Calculated properties

According to PBEsol on HSE06 geometries, Ge on Si's site next to interstitial K in alpha-quartz SiO2 (space group P3221) (charge 0, spin 1/2, about C1 symmetry, nucleus: Ge with 4 O at 1.83 to 1.90 Å, part of the defect and with the most spin) (remark: this charge is never the stable one) has an e²qQ/h of ⁷³Ge of -36.5 MHz and a net spin within the atom's Voronoi cell of 0.462 electrons.

According to DD-PBE0 on HSE06 geometries, the Hf-Ge pair (Hf_Al–Ge_Al) in wurtzite aluminum nitride (charge +1, spin 1/2, about C1 symmetry, nucleus: Ge with 4 N at 1.91 to 1.94 Å, part of the defect and with the most spin) (remark: this charge is never the stable one) has an e²qQ/h of ⁷³Ge of 19.7 MHz and a net spin within the atom's Voronoi cell of 0.228 electrons.

According to DD-PBE0 on HSE06 geometries, the O-Ge pair (O_C–Ge_Si) in 4H-silicon carbide (4H polytype, charge +1, spin 1/2, on the hexagonal site of C and the quasi-cubic site of Si, about Cs symmetry, nucleus: Ge with 3 C at 1.93 Å, part of the defect and with the most spin) has an e²qQ/h of ⁷³Ge of -34.9 MHz and a net spin within the atom's Voronoi cell of 0.410 electrons.

At the DD-PBE0 on HSE06 geometries level, P on Ge's site next to Y on Ge's site in alpha-quartz GeO2 (space group P3121) (charge +1, spin 1/2, about C1 symmetry, nucleus: Ge with 4 O at 1.74 Å, 4.42 Å from the atom with the most spin) (remark: a lower, rearranged state exists) shows an e²qQ/h of ⁷³Ge of 8.31 MHz and a net spin within the atom's Voronoi cell of 0.000 electrons.

According to r²SCAN on HSE06 geometries, the Ge-F pair (Ge_La–F_O) in hexagonal lanthana (charge -1, spin 1/2, on the O site with 4 La at a mean 2.39 Å, about C1 symmetry, nucleus: Ge with 2 O at 1.93 to 1.99 Å and 1 La at 3.24 Å, part of the defect and with the most spin) (remark: this charge is never the stable one; the sign means little, as η is near 1) has an e²qQ/h of ⁷³Ge of 48.8 MHz.